Within DFT-PBEsol, AgPbSeI (R3m, No. 160) is found to have a bulk modulus of 47 GPa. Within r2SCANh, InAl₃Sb₂As₂ (Cm, No. 8) (+0.8% biaxial strain in the (010) plane) is found to have a calculated smallest direct gap of 0.704 eV. ZrSnS₄ (P2/m, No. 10) was studied in r2SCAN+D3(BJ), where its volume equals 23.0 Å³ per atom. AgScSnS₄ (Imma, No. 74) was studied in PET-OMAD-S (machine-learned potential), where its shear modulus (Hill average) equals 23.88 GPa, its Young's modulus (Hill average) equals 64.44 GPa, its Poisson's ratio (Hill average) equals 0.349, its longitudinal speed of sound in a polycrystal equals 4.843 km/s, its transverse speed of sound in a polycrystal equals 2.332 km/s and its elastic Debye temperature equals 280.3 K.